First-principles data

r2SCAN run on LaCo2Ga2 (I4/mmm) finished: magnetic moment per atom = 0.00 μB/atom